clean Si-Co-Si trilayer-terminated CoSi$_{2}$(111), C atom (bonded to O and 2 C, and to Si of the surface) of intact adsorbed acetone, coverage 0.91 per nm² by RPBE ΔSCF on r2SCAN+rVV10 geometries (remark: its lab check passed, but had no case like this; a bond of the surface opens) => C 1s core-electron binding energy (CEBE) from E$_{F}$ on a scale anchored to one measured line 285.13 eV